Compound  Space group  Theory  Remark  GeAs–SnAs mixing energy (C2/m endmembers as reference) [meV atom⁻¹]
Sn₅GeAs₆  Cm  optB88-vdW  -  7.117
ordered Sn₀.₅Ge₀.₅As  Cm  HISS  doubtful: it includes the strain energy of another functional's geometry  19.52